the gas-phase dissociation BCl2(OiPr)⁺ → BCl(OiPr)⁺ + Cl by ωB97M-V//ωB97X-D3(BJ) (remark: not checked against measurements) → fragmentation energy at 0 K 0.99 eV